HSE06 predicts that the (110) surface plane of Al3Sb2P [Cmc2_1, orthorhombic] (t_film = 12.5 Å) has a valence band maximum below the vacuum level of 5.57 eV.
MS2 gives Ge2SnSiO8 [Immm, orthorhombic] (remark: doubtful: it includes the strain energy of another functional's geometry) a ΔE_mix vs. Cmmm GeSiO4 and Cmmm GeSnO4 of 37.14 meV atom⁻¹.
PBEsol predicts that the Li_Na defect in NaLaO2 [R-3m, rhombohedral] (substitution level 1/7) has a unit-cell parameter a of 3.649 Å, a c-axis lattice parameter of 16.40 Å, an average of the 6 shortest interatomic distances from the doping site of 2.550 Å and a ΔV_atom/V_atom of -0.975 %.
r2SCAN+D3(BJ) predicts that LiAlPI [R3m, rhombohedral] (remark: doubtful) has an electronic density of states near the Fermi level (within about 0.2 eV) of 0.057 states/eV per atom.
PBE+D3(BJ) gives an ultrathin sheet of gamma-In2S3 [P-3m1, trigonal] (2-layer) a cleaving energy of 0.32 J m-2.
SevenNet-l3i5 (machine-learned potential) gives In3GaP2Sb2 [Fmm2] a formation energy per atom of -0.19 eV atom⁻¹.
optB88-vdW predicts that the Ta_Zr defect (site 1 of 2) in HfZr2S2Se2Te2 [C2, monoclinic] (substitution level 1/6) has an electronic density of states near the Fermi level (within about 0.4 eV) of 0.277 states/eV per atom.
PET-OMAD-S+D3(BJ) (machine-learned potential) predicts that Zn2NCl [R3m, rhombohedral] has a C44 of 3.39 GPa and a Poisson's ratio (Voigt–Reuss–Hill average) of 0.385.
PBE predicts that the (11-20) surface plane of NiAs-type PtSb [P6_3/mmc, hexagonal] (t_film = 8.5 Å) has a γ_surf of 0.62 J m-2.
r2SCAN predicts that LiBi [P4/mmm] has an electronic density of states near the Fermi level (within about 0.4 eV) of 0.329 states/eV per atom.
LDA predicts that the (0001) surface of corundum V2O3 [R-3c] (4.7 Å film) (remark: doubtful: it includes the strain energy of another functional's geometry) has a γ_surf of 2.18 J m-2.
PBEsol gives a neutral Al vacancy in AlVC2 [P63mc] (32-atom cell, from the pure elements) an E_f of 6.72 eV.
rev-vdW-DF2 predicts that the (10-10) surface plane of MnCu [R-3m, rhombohedral] (t_film = 3.5 Å) (remark: doubtful) has an electronic density of states near the Fermi level (within about 0.2 eV) of 1.790 states/eV per atom.
HSE06 predicts that the (11-20) surface plane of MgCdTe2 [R3m, rhombohedral] (t_film = 7.0 Å) has a calculated bandgap of 2.62 eV.
SevenNet-l3i5 (machine-learned potential) gives Ge2BiSbTe5 [Cm, monoclinic] (remark: without LO-TO splitting) a highest Γ-point phonon frequency of 155 1/cm.
PBE gives the (110) surface plane of Nb2WCrN2 [P4mm, tetragonal] (t_film = 4.3 Å) (remark: doubtful) an average nearest-neighbour interatomic distance of 2.106 Å, a geometric slab thickness excluding atomic radii of 2.401 Å and a separation of the closest pair of atoms of 1.990 Å.